ωB97M-V/C-PCM//B3LYP-D4 gives the solution-phase reaction H2O + Mo(O)2(OH)(OMo(O)2(OH)) → Mo(O)2(OH)2 + Mo(O)2(OH)2 (solvent: water) (undissociated molecules at 1 mol/L in pure water, no explicit solvent) (remark: checked against only a few measurements) a Gibbs energy of reaction at 25 °C of -2.0 kJ/mol.
LC-ωPBE-D3(BJ)/SMD//B3LYP-D4 predicts that the solution-phase reaction H3PO4 + Si(OH)3(OB(OH)2) = P(O)(OH)2(OB(OH)2) + Si(OH)4 (forward direction, solvent: water) (undissociated molecules at 1 mol/L in pure water, no explicit solvent) (remark: checked against only a few measurements) has a Gibbs energy of reaction at 25 °C of 7.4 kJ/mol.
r2SCAN-D4/SMD//B3LYP-D4 gives SiCl4 + HF → HCl + SiFCl3 (in water) (undissociated molecules at 1 mol/L in pure water, no explicit solvent) (remark: checked against only a few measurements; the continuum hydrates HF too weakly) a Gibbs energy of reaction at 25 °C of -44.8 kJ/mol.
ωB97M-V/C-PCM//B3LYP-D4 gives the aqueous reaction H2O + GeHF(SiH3)2 → GeHF(OH)(SiH3) + SiH4 (undissociated molecules at 1 mol/L in pure water, no explicit solvent) (remark: checked against only a few measurements) a Gibbs energy of reaction at 25 °C of -34.8 kJ/mol.
ωB97M-V/C-PCM//B3LYP-D4 gives HF + GeF(SiH3)3 → GeF2(SiH3)2 + SiH4 (in water) (undissociated molecules at 1 mol/L in pure water, no explicit solvent) (remark: checked against only a few measurements) a Gibbs energy of reaction at 25 °C of -52.2 kJ/mol.
r2SCAN-D4/SMD//B3LYP-D4 gives the reaction between Si(OH)3(CH3) and H3PO4 in aqueous solution giving Si(OH)2(CH3)(OP(O)(OH)2) and H2O (undissociated molecules at 1 mol/L in pure water, no explicit solvent) (remark: checked against only a few measurements) a Gibbs energy of reaction at 25 °C of 1.5 kJ/mol.
ωB97M-V/SMD//B3LYP-D4 gives the reaction producing Al(OH)2(NH2)(H2O) plus AlCl(OH)2(H2O) from Al(OH)2(NHAl(OH)2(H2O))(H2O) and HCl in aqueous medium (undissociated molecules at 1 mol/L in pure water, no explicit solvent) (remark: checked against only a few measurements) a Gibbs energy of reaction at 25 °C of -73.2 kJ/mol and an electronic energy of reaction of -65.8 kJ/mol.
ωB97M-V/C-PCM//B3LYP-D4 predicts that the aqueous reaction Si(NH2)2(NHSiH3)2 + H2O → NH3 + Si(OH)(NH2)(NHSiH3)2 (undissociated molecules at 1 mol/L in pure water, no explicit solvent) (remark: checked against only a few measurements) has a Gibbs energy of reaction at 25 °C of -56.0 kJ/mol.
PBE0-D3(BJ)/SMD//B3LYP-D4 gives Si(CH3)3(OSiF3) + HF → Si(OH)(CH3)3 + SiF4 (in water) (undissociated molecules at 1 mol/L in pure water, no explicit solvent) (remark: checked against only a few measurements; the continuum hydrates HF too weakly) a Gibbs energy of reaction at 25 °C of 2.4 kJ/mol.
ωB97M-V/SMD//B3LYP-D4 predicts that H2O + Ge(OH)3(NHGeH3) → GeH3(NH2) + Ge(OH)4 (in water) (undissociated molecules at 1 mol/L in pure water, no explicit solvent) (remark: checked against only a few measurements) has a Gibbs energy of reaction at 25 °C of -14.5 kJ/mol and an electronic energy of reaction of -2.9 kJ/mol.
ωB97M-V/C-PCM//B3LYP-D4 gives CH3C(O)OOH + Ge(OH)3(SnH3) → CH3COOH + Ge(OH)3(OSnH3) (in water) (undissociated molecules at 1 mol/L in pure water, no explicit solvent) (remark: checked against only a few measurements) a Gibbs energy of reaction at 25 °C of -358.0 kJ/mol.
PBE0-D3(BJ)/SMD//B3LYP-D4 predicts that H2O + Si(OH)2(NHSiH3)2 → SiH3(NH2) + Si(OH)3(NHSiH3) (in water) (undissociated molecules at 1 mol/L in pure water, no explicit solvent) (remark: checked against only a few measurements) has a Gibbs energy of reaction at 25 °C of -32.6 kJ/mol.
ωB97M-V/SMD//B3LYP-D4 gives Si(CH3)(OSiH3)3 + H2O → Si(OH)(CH3)(OSiH3)2 + SiH3(OH) (in water) (undissociated molecules at 1 mol/L in pure water, no explicit solvent) (remark: checked against only a few measurements) a Gibbs energy of reaction at 25 °C of 5.2 kJ/mol and an electronic energy of reaction of 21.3 kJ/mol.
ωB97M-V/C-PCM//B3LYP-D4 gives H2O + SiF(OH)(OSiH3)2 → HF + Si(OH)2(OSiH3)2 (in water) (undissociated molecules at 1 mol/L in pure water, no explicit solvent) (remark: checked against only a few measurements) a Gibbs energy of reaction at 25 °C of 28.4 kJ/mol.
PBE0-D3(BJ)/SMD//B3LYP-D4 gives the aqueous reaction NH2OH + GeH2(SiH3)2 → GeH2(ONH2)(SiH3) + SiH4 (undissociated molecules at 1 mol/L in pure water, no explicit solvent) (remark: checked against only a few measurements) a Gibbs energy of reaction at 25 °C of 20.2 kJ/mol.
ωB97M-V/C-PCM//B3LYP-D4 predicts that HF + SiH(OH)2(NHSiH3) → SiH3(NH2) + SiHF(OH)2 (in water) (undissociated molecules at 1 mol/L in pure water, no explicit solvent) (remark: checked against only a few measurements) has a Gibbs energy of reaction at 25 °C of -74.9 kJ/mol.
ωB97M-V/SMD//B3LYP-D4 gives HOCl + SiH2(GeH3)2 → HCl + SiH2(GeH3)(OGeH3) (in water) (undissociated molecules at 1 mol/L in pure water, no explicit solvent) (remark: checked against only a few measurements) a Gibbs energy of reaction at 25 °C of -333.4 kJ/mol and an electronic energy of reaction of -336.7 kJ/mol.
ωB97M-V/C-PCM//B3LYP-D4 gives the aqueous reaction H2O2 + GeHF2(GeH3) → H2O + GeF2(OH)(GeH3) (undissociated molecules at 1 mol/L in pure water, no explicit solvent) (remark: checked against only a few measurements) a Gibbs energy of reaction at 25 °C of -380.3 kJ/mol.
ωB97M-V/C-PCM//B3LYP-D4 predicts that SiF2(OSiH3)2 + H2O → SiH3(OH) + SiF2(OH)(OSiH3) (in water) (undissociated molecules at 1 mol/L in pure water, no explicit solvent) (remark: checked against only a few measurements) has a Gibbs energy of reaction at 25 °C of 7.0 kJ/mol.
ωB97M-V/SMD//B3LYP-D4 predicts that the aqueous reaction H2O2 + SiH(SiH3)(OSiH3)2 → H2O + Si(OH)(SiH3)(OSiH3)2 (undissociated molecules at 1 mol/L in pure water, no explicit solvent) (remark: checked against only a few measurements) has a Gibbs energy of reaction at 25 °C of -449.2 kJ/mol and an electronic energy of reaction of -468.3 kJ/mol.
LC-ωPBE-D3(BJ)/SMD//B3LYP-D4 predicts that the reaction producing Y(OH)2(OOH)(H2O) plus Y(OH)3(H2O) from Y(OH)2(OY(OH)2(H2O))(H2O) and H2O2 in aqueous medium (undissociated molecules at 1 mol/L in pure water, no explicit solvent) (remark: checked against only a few measurements) has a Gibbs energy of reaction at 25 °C of 34.1 kJ/mol.
DLPNO-CCSD(T)/CBS//B3LYP-D4 plus ωB97M-V/SMD solvation predicts that the reaction producing YFCl2(H2O) plus Y(OH)3(H2O) from Y(OH)2(OYCl2(H2O))(H2O) and HF in aqueous medium (undissociated molecules at 1 mol/L in pure water, no explicit solvent) (remark: checked against only a few measurements; the continuum hydrates HF too weakly) has a Gibbs energy of reaction at 25 °C of -22.3 kJ/mol.
PBE0-D3(BJ)/SMD//B3LYP-D4 gives the aqueous reaction H2O + SiH2(OH)(SiH2PH2) → SiH2(OH)2 + SiH3(PH2) (undissociated molecules at 1 mol/L in pure water, no explicit solvent) (remark: checked against only a few measurements) a Gibbs energy of reaction at 25 °C of -93.3 kJ/mol.
r2SCAN-D4/SMD//B3LYP-D4 gives NH3 + GeH2(GeH3)2 → H2 + GeH(NH2)(GeH3)2 (in water) (undissociated molecules at 1 mol/L in pure water, no explicit solvent) (remark: checked against only a few measurements) a Gibbs energy of reaction at 25 °C of 30.6 kJ/mol.